First-principles data

compound & symmetry & case & functional & remark & result & experiment \\
\hline
(001) rock-salt scandium(III) nitride surface & #225 & slab thickness = 6.7 Å & PBEsol & doubtful: the gap is so narrow that the bands may be crossed or inverted & calculated smallest direct gap 0.076 eV & bulk ScN (rock-salt, Fm-3m): smallest direct gap 2.1 eV \\
(100) molybdenum diphosphide surface & #12 & slab thickness = 11.1 Å & PBE & - & work function 4.58 eV & - \\
ScNbO4 & I41/a & (001) surface, 8.0 Å film & r2SCAN & - & electron affinity 4.27 eV & - \\
Ga2AlPAs2 & Imm2 & (010) surface, 4.0 Å film & PBEsol & doubtful: it includes the strain energy of another functional's geometry & surface energy 0.63 J/m² & - \\